Calculated properties

a Si dangling bond (backed by three C) near the interface of SiO2 on the polar faces of 4H-SiC (0.8 Å into the 4H-SiC from interface 1, the Si face, (0001), of 4H-SiC against SiO2, total charge 0, reaction: Si-Cl + H2O → Si-OH + HCl) was studied in r2SCAN+rVV10 (remark: one path at one site in one model; an end point may not be fully relaxed; not checked against measurements), where its forward barrier equals 1.49 eV.